Formula & System & Theory & Remark & Energy change on moving the solute from a substitutional site in bulk Si to the most stable segregation site [eV] \\
\hline
B substituting for Si at the Σ5 (310)[001] symmetric tilt grain boundary in diamond-cubic Si & charge -1, one solute atom per 0.94 nm² & DFT-HSE06 & not checked against measurements; no finite-size charge correction & -0.20 \\